Calculated properties

crystal; case; method; remark; reaction energy relative to the gas-phase molecule and the pristine glass (negative = exothermic) [eV]
Nb2O5 (amorphous); reaction Nb-O + H2 → Nb-H + H-O of one molecule with one Nb-O bond, one 1.88 Å bond screened for low saddle-point and product energies, nearest neighbours 5 O for the attacked Nb and 2 Nb for the leaving O, whose bond angle is 99°; rev-vdW-DF2 on r2SCAN+rVV10 geometries; "the same calculation in r2SCAN+rVV10 missed its lab check on reaction energies; a learned potential made the glass; other bonds change too; the search is unsure in glasses with a metal; reducing the cations instead may be far more favourable; the attacked bond doesn't fully break"; -0.24